Simulation summary

1. oxygen interstitial close to the amorphous SiO2/amorphous InGaZnO4 interface, depth of 1.8 Å in amorphous SiO2 from interface 1, 2 Si neighbor(s) in charge state +2, 2 Si neighbor(s) in charge state -2: DFT (r2SCAN) (remark: one site in one model; shallow levels aren't counted; includes a wider rearrangement of the stack; the defect moves or rebonds away from this site; its depth differs with its charge) lowest-formation-energy charge state with the Fermi level at the valence band edge of amorphous InGaZnO4 2 e, stable charge q with the Fermi energy at the amorphous InGaZnO4 conduction-band edge -2 e
2. N on O's site near the interface of amorphous Al2O3 on amorphous InGaZnO4, 0.2 Å into the amorphous InGaZnO4 from interface 1: hybrid DFT (HSE06) (remark: one site in one model; shallow levels aren't counted; includes a wider rearrangement of the stack; its depth differs with its charge) lowest-formation-energy charge state with the Fermi level at the valence band edge of amorphous InGaZnO4 7 e